diffusion Monte Carlo on cohesion (with LDA's fixed nodes) predicts that hexagonal SrLiP (space group P6₃/mmc) has an E_coh (DMC) of 3.39 eV atom⁻¹. r2SCAN+rVV10 predicts that tetragonal ordered CuIn₀.₅Ga₀.₅Te₂ (space group I4̄) has a V/N of 28.3 Å³ per atom. r2SCAN+rVV10 predicts that orthorhombic SnCu₂SeS₂(010) (space group Cmc2₁) has a surface formation energy of 0.49 J m⁻². DFT-HSE06 gives tetragonal Cs₂PBr₅ (space group I4mm) a calculated lowest direct bandgap of 3.41 eV.